Task: estimate the r2SCAN+rVV10 result for BaSn(BO3)2 (space group R-3).
Answer: mass density 4.86 g/cm^3, energy above the lowest-energy combination of other phases -5 meV/atom and cohesive energy (E$_{coh}$) 6.20 eV per atom

Task: estimate the r²SCAN result for LiReN2 (space group P63/mmc).
Answer: mass density 10.03 g/cm^3, energy above the lowest-energy combination of other phases -239 meV/atom and cohesive energy (E$_{coh}$) 5.30 eV per atom

Q: What does r²SCAN give for KPdRhF$_{6}$ (space group Pmmm)?
A: The mass density is 4.27 g/cm^3, the energy above the lowest-energy combination of other phases is 70 meV/atom and the cohesive energy (E$_{coh}$) is 3.66 eV per atom.

Task: estimate the PBE result for TbNiGa (space group Pnma).
Answer: mass density 8.73 g/cm^3, energy above the lowest-energy combination of other phases -37 meV/atom and electronic DOS g(E$_{F}$) 0.65 per eV per atom

Task: estimate the r²SCAN result for BaNiO2 (space group Fdd2).
Answer: mass density 6.25 g/cm^3, energy above the lowest-energy combination of other phases 226 meV/atom and cohesive energy (E$_{coh}$) 4.93 eV per atom

Q: What does r2SCAN+rVV10 give for NaAg$_{2}$Sb (space group I$\bar{4}$2d)?
A: The mass density is 5.62 g/cm^3, the cohesive energy (E$_{coh}$) is 2.49 eV per atom and the electronic DOS g(E$_{F}$) is 0.004 per eV per atom.

Task: estimate the PBE result for Sr$_{3}$CrO$_{5}$ (space group I4/mcm).
Answer: mass density 4.80 g/cm^3, energy above the lowest-energy combination of other phases 22 meV/atom and cohesive energy (E$_{coh}$) 5.27 eV per atom

Task: estimate the r2SCAN+rVV10 result for TlAu$_{4}$I$_{5}$ (space group P$\bar{4}$2$_{1}$m).
Answer: mass density 8.16 g/cm^3, energy above the lowest-energy combination of other phases 34 meV/atom and cohesive energy (E$_{coh}$) 2.63 eV per atom

Q: What does r²SCAN give for KScO$_{2}$ (space group R$\bar{3}$m)?
A: The mass density is 3.53 g/cm^3 and the cohesive energy (E$_{coh}$) is 5.66 eV per atom.
When KScO2 (R-3m) is measured, the density is 3.46 g/cm³ (α-NaFeO2 type, powder).

Q: What does r2SCAN+rVV10 give for Na$_{5}$OsO$_{6}$ (space group C2/m)?
A: The mass density is 4.78 g/cm^3, the energy above the lowest-energy combination of other phases is -124 meV/atom and the cohesive energy (E$_{coh}$) is 4.26 eV per atom.

Task: estimate the r²SCAN result for α-MnTe (space group P63/mmc).
Answer: mass density 6.19 g/cm^3, energy above the lowest-energy combination of other phases 28 meV/atom and cohesive energy (E$_{coh}$) 3.31 eV per atom
Experimentally, it has a density of 6.2 g/cm³ (hexagonal) and a cohesive energy of 585 kJ/mol (heats of formation).

Q: What does r2SCAN+D4 give for As$_{2}$OI$_{4}$ (space group P$\bar{1}$)?
A: The mass density is 4.38 g/cm^3 and the energy above the lowest-energy combination of other phases is 57 meV/atom.

Task: estimate the r2SCAN+U result for NiMnO$_{2}$ (space group Fd$\bar{3}$m).
Answer: mass density 6.06 g/cm^3 and energy above the lowest-energy combination of other phases 7 meV/atom

Q: What does r²SCAN give for KVCl$_{3}$ (space group P6$_{3}$/mmc)?
A: The mass density is 2.63 g/cm^3, the energy above the lowest-energy combination of other phases is -26 meV/atom and the cohesive energy (E$_{coh}$) is 3.83 eV per atom.

Task: estimate the r²SCAN result for TlScF$_{4}$ (space group I4/mcm).
Answer: mass density 5.40 g/cm^3 and cohesive energy (E$_{coh}$) 5.08 eV per atom

Task: estimate the r²SCAN result for K$_{3}$CoAs$_{2}$ (space group Ibam) (NSP calculation).
Answer: mass density 3.05 g/cm^3, cohesive energy (E$_{coh}$) 2.43 eV per atom and electronic DOS g(E$_{F}$) 0.746 per eV per atom